Calculated properties

Calculations on Nb on Hf's site next to interstitial F in monoclinic HfO2 [P21/c] (charge -1, spin 1/2, about C1 symmetry, nucleus: O with 2 Hf at 2.04 to 2.05 Å and 1 Nb at 2.09 Å, 2.09 Å from the atom with the most spin) with PBEsol on HSE06 geometries (remark: the sign means little, as η is near 1) yield a ¹⁷O CQ of 1.15 MHz.

Calculations on Y on Al's site next to Y on Al's site in alpha-Al2O3 [R-3c] (charge -1, spin 1/2, about C1 symmetry, nucleus: O with 3 Al at 1.79 to 1.97 Å and 1 Y at 2.11 Å, 3.25 Å from the atom with the most spin) with DD-PBE0 on HSE06 geometries (remark: the sign means little, as η is near 1) yield a ¹⁷O CQ of -3.18 MHz.